First-principles data

compound, space group, system, functional, bulk modulus [GPa], experiment
MgZrCo2Ni2, Imm2, 1 + 1 superlattice, EAM (force field), 151, -
MnRuP4, P2/m, -, PET-OMat-S (machine-learned potential), 174, -
FeCoRuGe, P3m1, superlattice with 3/3 periodicity, PET-OMat-S (machine-learned potential), 195, -
RbZnP, P63/mmc, -, PET-MAD-S 1.6+D3(BJ) (machine-learned potential), 43, -
Ti2TaNbBi2, P21/m, superlattice with 2/2 periodicity, PBEsol, 133, -
rock-salt InAs, Fm-3m, -, MACE-MPA-0 (machine-learned potential), 63, "bulk modulus = 40.6 GPa (rock-salt, high-pressure phase, extrapolated to zero pressure, EDXD)"
MnFeCo, Cmmm, 1 + 1 superlattice, PET-OMat-S (machine-learned potential), 165, -
wurtzite CdTe, P63mc, -, PBEsol, 42, "CdTe (cubic ZnS type, F-43m): bulk modulus = 42 GPa (mean cation polyhedral modulus, equals crystal's by symmetry)"
InGaBiAs, Pmm2, superlattice with 1/1 periodicity, PBEsol, 48, -
NbMoAs2, C2, superlattice with 3/3 periodicity, r²SCAN, 183, -
BaCaHg2Ge2, P-3m1, superlattice with 1/1 periodicity, PET-MAD-S 1.6 (machine-learned potential), 46, -
NbZnCd2, P4/mmm, -, PET-OMat-S (machine-learned potential), 98, -